| formula | system | theory | zinc-67 nuclear quadrupole coupling constant (NQCC) [MHz] | quadrupole asymmetry parameter | net spin within the atom's Voronoi cell [electrons] | PAW-sphere s spin population of the atom [electrons] | site-projected net spin of p character (PAW sphere) [electrons] | integrated d spin density inside the atomic PAW sphere [electrons] |
|---|---|---|---|---|---|---|---|---|
| wurtzite ZnO | Zn monovacancy adjacent to an O monovacancy, charge +1, spin 1/2, about C1 symmetry, nucleus: Zn with 4 O at 1.93 to 2.00 Å, 2.0 Å from the atom with the most spin, the lower in isotropic coupling's size of 2 such | DFT-HSE06 | 17.4 | 0.48 | 0.005 | -0.004 | -0.006 | 0.015 |